- gaseous MnCp(CO)(NH3), name: ammine(carbonyl)(cyclopentadienyl)manganese: ωB97X-D3(BJ) (remark: a ground state's spin is unsure) Hirshfeld charge q(Mn) 0.08 e, Cp ligand charge (Hirshfeld) -0.12 e, Hirshfeld fragment charge of CO -0.23 e, stockholder (Hirshfeld) charge on the ammine group 0.27 e, Mn Hirshfeld spin population 2.06, Hirshfeld spin density on the cyclopentadienyl ligand 0.07